First-principles data

Within DFT (LDA), Co2SiGe (Cm) (remark: doubtful: it includes the strain energy of another functional's geometry) is found to have a formation energy of -0.46 eV/atom. Within hybrid DFT (HSE06), the (110) cubic ZnRhRuTi surface (F-43m) (8.5 Å slab) is found to have a near-Fermi-level density of states (DOS, window half-width ≈ 0.2 eV) of 0.381 states/eV per atom. Within DFT (PBEsol), a Pt substitutional on Ir in orthorhombic SnIrY (Pnma) (1 in every 8 substituted) is found to have a near-Fermi-level density of states (DOS, window half-width ≈ 0.4 eV) of 0.556 states/eV per atom. Within EAM (force field), the (100) orthorhombic Au$_2$PdTi surface (Pmmn) (7.0 Å slab) is found to have a surface energy σ of 1.12 J/m^2. Within vdW-DF-cx, the (010) surface of Rb4Au2O (C2/m) (6.5 Å film) (remark: doubtful: it includes the strain energy of another functional's geometry) is found to have a surface energy σ of 0.32 J/m^2. Within PET-OMAD-S (machine-learned potential), Hf2Ti4In2C (I4/mmm) (remark: doubtful: it relaxed to a cell whose proportions differ from the given one's by over 8%) is found to have a formation energy of -0.39 eV/atom. Within DFT (PBEsol), a neutral Fe vacancy in FeCo4Al5 (P4/mmm) (40-atom cell) is found to have a near-Fermi-level density of states (DOS, window half-width ≈ 0.4 eV) of 0.539 states/eV per atom, a spin polarization around the Fermi energy of -2.67 %, a total spin magnetic moment of the cell of 0.180 μ_B and a maximum local spin moment of 0.219 μ_B. Within DFT (r2SCAN), CaIrO3 (Cmcm) (remark: doubtful) is found to have a near-Fermi-level density of states (DOS, window half-width ≈ 0.2 eV) of 0.298 states/eV per atom and a maximum local spin moment of 0.602 μ_B. tetragonal AlPt$_2$MgCa (I-4m2) was studied in PET-OMat-S (machine-learned potential), where its lowest zone-centre optic mode frequency (negative when imaginary) equals 90.71 cm^-1. Within DFT (PBEsol), monoclinic In$_2$Ag$_2$S$_3$Se (C2) is found to have a computed energy gap between occupied and unoccupied states of 0.168 eV. Ga substituting for Pb in CsPbBr3 (R-3c) (1 in 6) was studied in SOGGA11 (remark: doubtful), where its substitution energy equals 2.00 eV. hexagonal Tl$_3$PO$_4$ (P6$_3$) was studied in B3LYP, where its computed energy gap equals 4.04 eV.